Calculated properties

| formula | case | theory | remark | ¹⁷O quadrupolar coupling constant C_Q [MHz] |
|---|---|---|---|---|
| InGaZnO4 in the amorphous state | O atom (bonded to 1 Ga and 2 Zn at 1.83 to 2.05 Å), defect-free, quenched sample 6 | HSE06 on r2SCAN geometries | such values missed their lab check; a learned potential made the glass | 4.04 |